Computed values

Crystal	Space group	Functional	Remark	Result
wolframite-type gallium orthotantalate	-	PBEsol	doubtful	hole conductivity effective mass (directional harmonic mean) 2.073 m_0
Au₂Ba	P6/mmm, no. 191	WC	-	near-Fermi-level density of states (DOS, window half-width ≈ 0.2 eV) 0.314 states/eV per atom; mean Fermi speed 7.056 10⁵ m/s